With r²SCAN, we obtain for LaZnAlGaSn (P4mm) a crystallographic density D$_{x}$ of 6.308 g/cm^3, a ⟨d$_{NN}$⟩ of 2.726 Å, a length of lattice vector a of 4.537 Å, a c-axis lattice parameter of 21.47 Å and a mean distance d$_{avg}$ of the 5 nearest atoms from the Sn site of 2.754 Å.
With r²SCAN, we obtain for TaIrGe (P$\bar{4}$2m) a crystallographic density D$_{x}$ of 13.51 g/cm^3, a ⟨d$_{NN}$⟩ of 2.599 Å, a length of lattice vector a of 6.118 Å and a c-axis lattice parameter of 5.858 Å.
With r²SCAN, we obtain for ScSn$_{2}$TaO$_{6}$ (P4/mmm) a crystallographic density D$_{x}$ of 6.976 g/cm^3, a ⟨d$_{NN}$⟩ of 2.135 Å, a length of lattice vector a of 4.039 Å, a c-axis lattice parameter of 8.163 Å and a mean distance d$_{avg}$ of the 12 nearest atoms from the Sn site of 2.878 Å.
Calculations on Pt$_{4}$Cu$_{2}$Se$_{3}$S$_{3}$ (P3m1) with r²SCAN yield a crystallographic density D$_{x}$ of 9.473 g/cm^3, a ⟨d$_{NN}$⟩ of 2.423 Å, a length of lattice vector a of 7.250 Å, a c-axis lattice parameter of 4.777 Å and a mean distance d$_{avg}$ of the 6 nearest atoms from the Cu site of 2.704 Å.
Calculations on Fe$_{3}$Co (Cmmm) with GGA-PBEsol yield a crystallographic density D$_{x}$ of 8.597 g/cm^3, a ⟨d$_{NN}$⟩ of 2.415 Å, a length of lattice vector a of 2.786 Å, a lattice constant b of 3.960 Å, a c-axis lattice parameter of 7.930 Å and a mean distance d$_{avg}$ of the 8 nearest atoms from the Co site of 2.417 Å.
Calculations on Co$_{6}$N (P$\bar{3}$1m) with GGA-PBEsol yield a crystallographic density D$_{x}$ of 8.916 g/cm^3, a ⟨d$_{NN}$⟩ of 1.840 Å, a length of lattice vector a of 4.367 Å, a c-axis lattice parameter of 4.145 Å and a mean radius of the first coordination shell around the cobalt site of 1.840 Å.
With HSE, we obtain for Pb3GeSe4 (R-3m) a crystallographic density D$_{x}$ of 7.643 g/cm^3, a ⟨d$_{NN}$⟩ of 2.994 Å, a length of lattice vector a of 4.255 Å, a c-axis lattice parameter of 42.00 Å and a mean distance d$_{avg}$ of the 6 nearest atoms from the Ge site of 2.880 Å.
With HSE, we obtain for SnGe$_{2}$C$_{4}$Si (Aem2) a crystallographic density D$_{x}$ of 5.727 g/cm^3, a ⟨d$_{NN}$⟩ of 1.946 Å, a length of lattice vector a of 6.539 Å, a lattice constant b of 6.520 Å and a c-axis lattice parameter of 9.252 Å.
Calculations on Pd$_{3}$B$_{2}$ (Imma) with GGA-PBEsol yield a crystallographic density D$_{x}$ of 9.409 g/cm^3, a ⟨d$_{NN}$⟩ of 2.121 Å, a length of lattice vector a of 2.925 Å, a lattice constant b of 5.745 Å, a c-axis lattice parameter of 14.32 Å and a mean radius of the first coordination shell around the palladium site of 2.189 Å.
When unstrained Mo3Si (A15, Pm-3n) is measured, the density is 8.97 g/cm³ (X-ray). With r²SCAN, we obtain for Cr3Si-type Mo$_{3}$Si (ε$_{biax}$ = -3% in the (001) plane) a crystallographic density D$_{x}$ of 9.354 g/cm^3, a ⟨d$_{NN}$⟩ of 2.470 Å, a shortest bond length from Si to its first coordination sphere of 2.651 Å, a longest Si–X distance (X = first-shell neighbor) of 2.761 Å and an ε$_{zz}$ (z normal to the (001) plane) of 1.952 %.
Calculations on BaPbRuGe$_{2}$ (I4mm) with r²SCAN yield a crystallographic density D$_{x}$ of 8.210 g/cm^3, a ⟨d$_{NN}$⟩ of 2.726 Å, a length of lattice vector a of 4.740 Å, a c-axis lattice parameter of 10.64 Å and a mean distance d$_{avg}$ of the 5 nearest atoms from the Ru site of 2.535 Å.
Calculations on In$_{4}$Sn$_{4}$SbAs$_{3}$ (P$\bar{4}$3m) with r²SCAN yield a crystallographic density D$_{x}$ of 6.002 g/cm^3, a ⟨d$_{NN}$⟩ of 3.027 Å, a length of lattice vector a of 7.076 Å and a mean distance d$_{avg}$ of the 4 nearest atoms from the As site of 3.027 Å.
With r²SCAN, we obtain for TaSn (P6$_{3}$/mmc) a crystallographic density D$_{x}$ of 9.120 g/cm^3, a ⟨d$_{NN}$⟩ of 2.739 Å, a length of lattice vector a of 4.796 Å, a c-axis lattice parameter of 5.478 Å and a mean distance d$_{avg}$ of the 4 nearest atoms from the Ta site of 2.754 Å.
Calculations on Mg3HfRh8 (P3m1) with GGA-PBEsol yield a crystallographic density D$_{x}$ of 9.534 g/cm^3, a ⟨d$_{NN}$⟩ of 2.649 Å, a length of lattice vector a of 5.094 Å, a c-axis lattice parameter of 8.328 Å and a mean radius of the first coordination shell around the rhodium site of 2.669 Å.
With r²SCAN, we obtain for Ni$_{5}$AgP (P4/mmm) a crystallographic density D$_{x}$ of 8.634 g/cm^3, a ⟨d$_{NN}$⟩ of 2.313 Å, a length of lattice vector a of 3.617 Å, a c-axis lattice parameter of 6.354 Å and a mean radius of the first coordination shell around the nickel site of 2.446 Å.
With r²SCAN+D3(BJ), we obtain for TiPtTe4 (P-3m1) a crystallographic density D$_{x}$ of 7.876 g/cm^3, a ⟨d$_{NN}$⟩ of 2.732 Å, a length of lattice vector a of 3.938 Å, a c-axis lattice parameter of 23.65 Å and a mean distance d$_{avg}$ of the 3 nearest atoms from the Te site of 2.733 Å.
With HSE06+D3, we obtain for CuC6F5 (Cmcm) a crystallographic density D$_{x}$ of 2.515 g/cm^3, a ⟨d$_{NN}$⟩ of 1.396 Å, a length of lattice vector a of 10.24 Å, a lattice constant b of 11.09 Å, a c-axis lattice parameter of 5.364 Å and a mean distance d$_{avg}$ of the 2 nearest atoms from the Cu site of 1.994 Å.
Measurements on unstrained Ni2SiO4 (γ (spinel), Fd-3m) find a density of 5.348 g/cm³ (296 K, X-ray diffraction). With r²SCAN, we obtain for Ni$_{2}$SiO$_{4}$ (Fd$\bar{3}$m) (ε$_{biax}$ = +3% in the (001) plane) a crystallographic density D$_{x}$ of 5.163 g/cm^3, a ⟨d$_{NN}$⟩ of 1.773 Å, a shortest bond length from Ni to its first coordination sphere of 2.028 Å, a longest Ni–X distance (X = first-shell neighbor) of 2.121 Å and an ε$_{zz}$ (z normal to the (001) plane) of -2.338 %.
With r²SCAN, we obtain for Ca$_{3}$Hg$_{2}$As$_{4}$ (C2/m) a crystallographic density D$_{x}$ of 6.299 g/cm^3, a ⟨d$_{NN}$⟩ of 2.762 Å, a length of lattice vector a of 15.77 Å, a lattice constant b of 4.392 Å, a c-axis lattice parameter of 6.786 Å and a ∠(a, c) of the conventional cell of 112.9 degrees.
Calculations on Zr$_{3}$VS$_{2}$Se$_{6}$ (P3m1) with rev-vdW-DF2 yield a crystallographic density D$_{x}$ of 5.177 g/cm^3, a ⟨d$_{NN}$⟩ of 2.607 Å, a length of lattice vector a of 3.660 Å, a c-axis lattice parameter of 23.85 Å and a mean distance d$_{avg}$ of the 6 nearest atoms from the Zr site of 2.659 Å.
With HSE, we obtain for Fr$_{8}$ZrTiTe$_{8}$ (Amm2) a crystallographic density D$_{x}$ of 5.096 g/cm^3, a ⟨d$_{NN}$⟩ of 3.246 Å, a length of lattice vector a of 11.10 Å, a lattice constant b of 11.13 Å, a c-axis lattice parameter of 15.54 Å and a mean distance d$_{avg}$ of the 4 nearest atoms from the Ti site of 2.614 Å.
Calculations on W2Ru5 (R-3m) with r²SCAN yield a crystallographic density D$_{x}$ of 14.50 g/cm^3, a ⟨d$_{NN}$⟩ of 2.700 Å, a length of lattice vector a of 2.727 Å, a c-axis lattice parameter of 46.60 Å and a mean distance d$_{avg}$ of the 12 nearest atoms from the W site of 2.733 Å.
With HSE, we obtain for Sn$_{2}$TeO$_{5}$ (P$\bar{4}$2$_{1}$c) a crystallographic density D$_{x}$ of 5.064 g/cm^3, a ⟨d$_{NN}$⟩ of 1.934 Å, a length of lattice vector a of 10.49 Å, a c-axis lattice parameter of 10.60 Å and a mean distance d$_{avg}$ of the 4 nearest atoms from the Te site of 1.845 Å.
With GGA-PBEsol, we obtain for K$_{2}$Rb$_{2}$TeSe (Imma) a crystallographic density D$_{x}$ of 2.937 g/cm^3, a ⟨d$_{NN}$⟩ of 3.413 Å, a length of lattice vector a of 8.029 Å, a lattice constant b of 8.033 Å, a c-axis lattice parameter of 15.98 Å and a mean distance d$_{avg}$ of the 10 nearest atoms from the K site of 3.773 Å.
Calculations on CoRuAl (I4mm) with GGA-PBEsol yield a crystallographic density D$_{x}$ of 8.375 g/cm^3, a ⟨d$_{NN}$⟩ of 2.494 Å, a length of lattice vector a of 2.857 Å, a c-axis lattice parameter of 9.086 Å and a mean distance d$_{avg}$ of the 14 nearest atoms from the Ru site of 2.700 Å.
Calculations on In$_{3}$TeS$_{2}$ (P$\bar{3}$m1) with r²SCAN+D3(BJ) yield a crystallographic density D$_{x}$ of 5.935 g/cm^3, a ⟨d$_{NN}$⟩ of 2.768 Å, a length of lattice vector a of 4.010 Å, a c-axis lattice parameter of 21.54 Å and a mean radius of the first coordination shell around the indium site of 2.866 Å.
Calculations on Ta$_{2}$SiGe (Pmc2$_{1}$) with GGA-PBEsol yield a crystallographic density D$_{x}$ of 12.15 g/cm^3, a ⟨d$_{NN}$⟩ of 2.579 Å, a length of lattice vector a of 4.099 Å, a lattice constant b of 4.956 Å, a c-axis lattice parameter of 6.224 Å and a mean distance d$_{avg}$ of the 7 nearest atoms from the Ta site of 2.664 Å.
With r²SCAN, we obtain for TiHfCN (R3m) a crystallographic density D$_{x}$ of 9.561 g/cm^3, a ⟨d$_{NN}$⟩ of 2.202 Å, a length of lattice vector a of 3.144 Å, a c-axis lattice parameter of 15.36 Å and a mean distance d$_{avg}$ of the 6 nearest atoms from the Hf site of 2.249 Å.
Calculations on BaMg2Ni3 (P4/mmm) with r²SCAN yield a crystallographic density D$_{x}$ of 5.724 g/cm^3, a ⟨d$_{NN}$⟩ of 2.698 Å, a length of lattice vector a of 3.283 Å, a c-axis lattice parameter of 9.743 Å and a mean radius of the first coordination shell around the nickel site of 2.642 Å.
With r²SCAN, we obtain for BaPAs (P2$_{1}$/m) a crystallographic density D$_{x}$ of 4.852 g/cm^3, a ⟨d$_{NN}$⟩ of 2.662 Å, a length of lattice vector a of 4.954 Å, a lattice constant b of 3.786 Å, a c-axis lattice parameter of 8.919 Å and a ∠(a, c) of the conventional cell of 95.60 degrees.
With r²SCAN, we obtain for HgZn$_{6}$S$_{7}$ (R3m) a crystallographic density D$_{x}$ of 4.757 g/cm^3, a ⟨d$_{NN}$⟩ of 2.341 Å, a length of lattice vector a of 3.850 Å, a c-axis lattice parameter of 66.68 Å and a mean distance d$_{avg}$ of the 4 nearest atoms from the Hg site of 2.520 Å.
When CuI (F-43m) is measured, the density is 5.667 g/cm³ (zincblende) and a = 6.051 Å (marshite, sphalerite type, 299 K, X-ray diffraction). With r²SCAN, we obtain for γ-CuI (F-43m) a crystallographic density D$_{x}$ of 5.799 g/cm^3, a ⟨d$_{NN}$⟩ of 2.607 Å, a length of lattice vector a of 6.020 Å and a mean distance d$_{avg}$ of the 4 nearest atoms from the I site of 2.607 Å.